First-principles data

At the HSE06 on r²SCAN geometries level, an O atom (neighbours Ga at 1.81 Å (which has 4 O), Zn at 1.97 Å (5 O), In at 2.05 Å (4 O); 3.57 Å from the defect) at an O vacancy holding one H (charge 0; as H on metal; the missing O was bonded to 2 In, 1 Ga and 1 Zn; nearest metals In at 1.6 Å, Ga at 2.3 Å, Zn at 2.3 Å, In at 2.4 Å and Ga at 3.4 Å) in a-InGaZnO4 (cooling rate 3 K/ps) (remark: a learned potential made the glass; it may ionize in a larger cell; this form is never the stable one in HSE06) shows a spin-up minus spin-down s-electron count in the atomic PAW sphere of 0.007 electrons and an α minus β p-electron population in the atom's PAW sphere of 0.058 electrons.